{"formula": "LaCoNi", "sg": "P6̄m2", "xc": "DFT-PBEsol", "remark": "doubtful: the average over energy may be far from the value at the Fermi level itself, and can even change the other way", "density of states N(E) averaged over approximately EF ± 0.4 eV [states/eV per atom]": 1.323}
{"formula": "Cs₃GaF₆", "sg": "R3̄", "xc": "DFT-r2SCAN", "electron band mass [m₀]": 0.44}
{"formula": "Sb4Se3Te3", "sg": "Cm", "case": "sheet, 2 layers", "xc": "HSE06@PBE", "calculated energy gap [eV]": 0.61, "experiment": "bulk Sb2Se1.5Te1.5 (alloy): optical gap = 0.09 eV (optical properties)"}
{"formula": "TeSeO₄", "sg": "Pmc2₁", "xc": "mTASK", "remark": "doubtful", "directionally averaged hole effective mass (harmonic mean) [m₀]": 2.548}
{"formula": "RbFeS₂", "sg": "C2/m", "xc": "MS-B86bl", "calculated largest energy gap near the Fermi level [eV]": 1.153, "calculated ε(lowest unoccupied) − ε(highest occupied) [eV]": 1.153}
{"formula": "YLu₅Ru₄Ni₂", "sg": "I4/mmm", "xc": "DFT-r2SCAN", "cell volume per atom [Å³/atom]": 18.2}
{"formula": "Sc₂TiVO₆", "sg": "R3", "case": "neutral v(V), 40-atom host supercell", "xc": "DFT-HSE06", "remark": "not the ground state", "total spin magnetic moment of the cell [Bohr magnetons]": 7}
{"formula": "rhombohedral MoS₂", "case": "Se(Mo), 1 of 12 replaced", "xc": "optB88-vdW", "remark": "doubtful: it includes the strain energy of another functional's geometry", "energy of substitution [eV]": 6.32}
{"formula": "Cs₂MgFeC₆N₆", "sg": "Fm3̄m", "case": "neutral Xeᵢ, supercell size: 32 atoms, reference: pure elements", "xc": "DFT-PBEsol", "formation energy [eV]": 2.65}
{"formula": "K2CdSnS4", "sg": "I-4", "case": "(100) surface, 10.9 Å film", "xc": "HISS", "E_vac − E_VBM [eV]": 6.78}
{"formula": "(0001) Ti₃AsSe₃ surface", "sg": "P6₃/m", "case": "7.0 Å thick film", "xc": "DFT-HSE06", "remark": "doubtful: this k-mesh is coarse for a metal", "CBM depth below vacuum [eV]": 4.26}
{"formula": "stannite-type Cu₂ZnSiTe₄", "case": "Ge(Zn), 1 of 4 replaced", "xc": "DFT-HSE06", "remark": "doubtful: it includes the strain energy of another functional's geometry", "energy of substitution [eV]": 2.01}
{"formula": "InGaSb2", "sg": "I-42d", "case": "Al substituting for In, 1 in 8", "xc": "Hartree-Fock", "calculated largest energy gap near the Fermi level [eV]": 5.898, "calculated ε(lowest unoccupied) − ε(highest occupied) [eV]": 5.898, "experiment": "undoped Ga0.5In0.5Sb (alloy, F-43m): band gap = 0.34 eV"}
{"formula": "Y₂Pt₃Cu", "sg": "P6₃/mmc", "case": "La(Y), 1 of 12 replaced", "xc": "PET-OMat-S (machine-learned potential)", "energy of substitution [eV]": 0.32}
{"formula": "SiSe₂", "sg": "P4̄m2", "case": "2D sheet, 1 monolayer", "xc": "rVV10", "E_vac − E_VBM [eV]": 4.88}
{"formula": "Rb2NbCl6", "sg": "Fm-3m", "case": "Bi substituting for Nb, 1 in 4", "xc": "vdW-DF3-opt1", "remark": "doubtful: the average over energy may be far from the value at the Fermi level itself, and can even change the other way", "density of states N(E) averaged over approximately EF ± 0.4 eV [states/eV per atom]": 0.598}
{"formula": "Mg6Te5Se", "sg": "C2/m", "xc": "DFT-HSE06", "Debye temperature ΘD from the average sound velocity [K]": 304.4}
{"formula": "TiNbWAl", "sg": "F-43m", "case": "(110) surface, 6.7 Å film", "xc": "DFT (LDA)", "remark": "doubtful: it includes the strain energy of another functional's geometry", "γ_surf [J/m²]": 2.58}
{"formula": "Fe3RhPd2", "sg": "Cmmm", "case": "(100) surface, 3.8 Å film", "xc": "PBEsol+DMFT", "maximum long-time d-shell magnetic moment in the paramagnetic phase [Bohr magnetons]": 2.882, "instantaneous d-shell moment (maximum over sites) [Bohr magnetons]": 3.003}
{"formula": "(112̄0) ZnSe surface", "sg": "R3m", "case": "10.0 Å thick film", "xc": "DFT-HSE06", "γ_surf [J/m²]": 0.34, "experiment": "ZnSe (F-43m): surface energy = 0.6 J/m² ((110) face, fracture energy, fracture experiments)"}
{"formula": "VCl₃", "sg": "P3̄1m", "case": "2D sheet, 1 monolayer", "xc": "DFT-r2SCAN", "largest atomic spin magnetic moment [Bohr magnetons]": 1.817}
{"formula": "(100) Rb₂TiCl₄Br₂ surface", "sg": "I4/mmm", "case": "3.6 Å thick film", "xc": "DFT (LDA)", "CBM depth below vacuum [eV]": 4.65}
{"formula": "(100) NbCoAl surface", "sg": "Pnma", "case": "12.1 Å thick film", "xc": "DFT-PBEsol", "work function Φ [eV]": 4.38}
{"formula": "(100) Mg₃WRh₄ surface", "sg": "I4/mmm", "case": "10.9 Å thick film", "xc": "DFT-HSE06", "remark": "doubtful: it includes the strain energy of another functional's geometry", "γ_surf [J/m²]": 1.96}
{"formula": "SrRhZn", "sg": "P4/nmm", "case": "(100) surface, 11.2 Å film", "xc": "DFT-HSE06", "calculated energy gap [eV]": 0.00}
{"formula": "Zr₃Pt₂NiGe₃", "sg": "Imm2", "xc": "r2SCAN+rVV10", "heat of formation [eV per atom]": -1.01}
{"formula": "YAgCuIn", "sg": "F4̄3m", "xc": "DFT (LDA)", "remark": "doubtful: it includes the strain energy of another functional's geometry", "heat of formation [eV per atom]": -0.36}
{"formula": "Sc₆AsP₂Sb₃", "sg": "C2/m", "case": "neutral V(Sb) (site 1 of 2), supercell size: 36 atoms, reference: pure elements", "xc": "MACE-MPA-0 (machine-learned potential)", "formation energy [eV]": 1.84}
{"formula": "Ca₂AgCu₂", "sg": "C2/c", "xc": "MACE-MPA-0 (machine-learned potential)", "remark": "without LO-TO splitting", "highest-frequency Γ mode without LO–TO splitting [cm-1]": 179}
{"formula": "(111) TaH₂ surface", "sg": "Fm3̄m", "case": "10.4 Å thick film", "xc": "DFT-HSE06", "density of states N(E) averaged over approximately EF ± 0.2 eV [states/eV per atom]": 0.389}
{"formula": "(001) Sc₂TiO₅ surface", "sg": "Cmcm", "case": "5.0 Å thick film", "xc": "HSE03", "CBM depth below vacuum [eV]": 1.43}
{"formula": "(010) TaPd₂ surface", "sg": "Immm", "case": "9.6 Å thick film", "xc": "r2SCAN+SOC", "remark": "doubtful: it includes the strain energy of another functional's geometry", "γ_surf [J/m²]": 2.63}